{"compound": "zircon-type HfSiO₄", "system": "Si-site Er", "method": "DD-RSH-CAM", "remark": "this method missed its lab check on levels", "zero-phonon line energy E_ZPL for capture of an electron by the defect with charge 0 [eV]": 6.25, "structural relaxation energy after a defect of charge 0 captures an electron [eV]": 1.84, "mean phonon energy ħω for electron capture at q = 0 [meV]": 86, "configuration-coordinate crossing-point barrier for electron capture by the 0 charge state [eV]": 2.65, "PL peak position for radiative electron capture by the 0 charge state [eV]": 4.41, "emission FWHM at 300 K for electron capture in charge state 0 [eV]": 0.97}
{"compound": "alpha-AlF₃", "space_group": "R-3c", "system": "Au in an interstitial position", "method": "r²SCAN with HSE06 band edges", "remark": "a lower state may be missing; a charge may not be stable", "ZPL for capture of a valence-band hole (initial charge state 0) [eV]": 7.17, "dFC (hole capture, initial charge state 0) [eV]": 1.61, "average phonon energy ⟨ħω⟩ for hole trapping at a defect of charge 0 [meV]": 62, "HR factor S, lower limit (h⁺ capture, charge state 0)": 26.1, "classical nonradiative hole-trapping barrier (defect charge 0 before capture) [eV]": 4.78, "emission linewidth at 300 K for hole capture by the 0 charge state [eV]": 0.82}
{"compound": "zinc-blende ZnS", "space_group": "F-43m", "system": "N in an interstitial position", "method": "HSE06", "remark": "a lower state may be missing; this method missed its lab check on levels", "zero-phonon line energy E_ZPL for capture of an electron by the defect with charge +1 [eV]": 2.26, "structural relaxation energy after a defect of charge +1 captures an electron [eV]": 0.68, "mean phonon energy ħω for electron capture at q = +1 [meV]": 64, "configuration-coordinate crossing-point barrier for electron capture by the +1 charge state [eV]": 0.91, "PL peak position for radiative electron capture by the +1 charge state [eV]": 1.58, "emission FWHM at 300 K for electron capture in charge state +1 [eV]": 0.53}
{"compound": "zircon (ZrSiO₄)", "system": "O-site N", "method": "HSE06", "remark": "not checked against measurements", "zero-phonon line energy E_ZPL for capture of an electron by the defect with charge 0 [eV]": 3.98, "structural relaxation energy after a defect of charge 0 captures an electron [eV]": 1.36, "mean phonon energy ħω for electron capture at q = 0 [meV]": 70, "lower bound to the Huang-Rhys S factor for electron capture at a centre in charge state 0": 19.4, "configuration-coordinate crossing-point barrier for electron capture by the 0 charge state [eV]": 1.26, "PL peak position for radiative electron capture by the 0 charge state [eV]": 2.62}
{"compound": "α-As2Te3", "space_group": "C2/m", "system": "interstitial Ni", "method": "HSE06", "remark": "a lower state may be missing; this method missed its lab check on levels", "zero-phonon line energy E_ZPL for capture of an electron by the defect with charge +1 [eV]": 0.52}
{"compound": "InAl₃P₄", "space_group": "P-43m", "system": "Al-site Na, ordered alloy", "method": "DD-RSH-CAM", "zero-phonon line energy E_ZPL for capture of an electron by the defect with charge -1 [eV]": 1.42, "structural relaxation energy after a defect of charge -1 captures an electron [eV]": 0.31, "mean phonon energy ħω for electron capture at q = -1 [meV]": 33, "lower bound to the Huang-Rhys S factor for electron capture at a centre in charge state -1": 9.3, "configuration-coordinate crossing-point barrier for electron capture by the -1 charge state [eV]": 0.99, "PL peak position for radiative electron capture by the -1 charge state [eV]": 1.11}
{"compound": "Si2CN4", "space_group": "Aea2", "system": "Se on N's site, on the 8b site with 1 C neighbours at a mean 1.21 Å", "method": "HSE06", "remark": "this method missed its lab check on levels", "zero-phonon line energy E_ZPL for capture of an electron by the defect with charge +1 [eV]": 3.21, "structural relaxation energy after a defect of charge +1 captures an electron [eV]": 1.56, "mean phonon energy ħω for electron capture at q = +1 [meV]": 103, "lower bound to the Huang-Rhys S factor for electron capture at a centre in charge state +1": 15.1, "configuration-coordinate crossing-point barrier for electron capture by the +1 charge state [eV]": 0.44, "PL peak position for radiative electron capture by the +1 charge state [eV]": 1.65}
{"compound": "Pb₂ZrTiO₆", "space_group": "R3m", "system": "Ti-site Co", "method": "r²SCAN with HSE06 band edges", "remark": "this method missed its lab check on levels", "zero-phonon line energy E_ZPL for capture of an electron by the defect with charge 0 [eV]": 3.00, "structural relaxation energy after a defect of charge 0 captures an electron [eV]": 0.62, "mean phonon energy ħω for electron capture at q = 0 [meV]": 67, "lower bound to the Huang-Rhys S factor for electron capture at a centre in charge state 0": 9.3, "configuration-coordinate crossing-point barrier for electron capture by the 0 charge state [eV]": 2.30, "emission FWHM at 300 K for electron capture in charge state 0 [eV]": 0.51}
{"compound": "α-BeO", "system": "Be-site Pt", "method": "r²SCAN with HSE06 band edges", "zero-phonon line energy E_ZPL for capture of an electron by the defect with charge 0 [eV]": 4.79, "structural relaxation energy after a defect of charge 0 captures an electron [eV]": 1.05, "mean phonon energy ħω for electron capture at q = 0 [meV]": 106, "lower bound to the Huang-Rhys S factor for electron capture at a centre in charge state 0": 9.9, "configuration-coordinate crossing-point barrier for electron capture by the 0 charge state [eV]": 3.36, "emission FWHM at 300 K for electron capture in charge state 0 [eV]": 0.80}
{"compound": "2H-MoTe₂", "system": "Au in an interstitial position", "method": "r²SCAN+rVV10 with HSE06 band edges", "remark": "a lower state may be missing; a charge may not be stable", "ZPL for capture of a valence-band hole (initial charge state 0) [eV]": 0.98, "dFC (hole capture, initial charge state 0) [eV]": 0.21, "emission linewidth at 300 K for hole capture by the 0 charge state [eV]": 0.25}
{"compound": "MgAl2O4 spinel", "space_group": "Fd-3m", "system": "Ag on Mg's site", "method": "HSE06", "zero-phonon line energy E_ZPL for capture of an electron by the defect with charge 0 [eV]": 4.60, "structural relaxation energy after a defect of charge 0 captures an electron [eV]": 1.04, "mean phonon energy ħω for electron capture at q = 0 [meV]": 89, "lower bound to the Huang-Rhys S factor for electron capture at a centre in charge state 0": 11.6, "configuration-coordinate crossing-point barrier for electron capture by the 0 charge state [eV]": 3.06, "PL peak position for radiative electron capture by the 0 charge state [eV]": 3.56}
{"compound": "Al₂SbAs", "space_group": "P-4m2", "system": "Al-site Rh, ordered alloy", "method": "HSE06", "ZPL for capture of a valence-band hole (initial charge state -1) [eV]": 1.07, "dFC (hole capture, initial charge state -1) [eV]": 0.20, "average phonon energy ⟨ħω⟩ for hole trapping at a defect of charge -1 [meV]": 26, "HR factor S, lower limit (h⁺ capture, charge state -1)": 7.5, "classical nonradiative hole-trapping barrier (defect charge -1 before capture) [eV]": 0.98, "emission peak energy for radiative hole capture in charge state -1 [eV]": 0.88}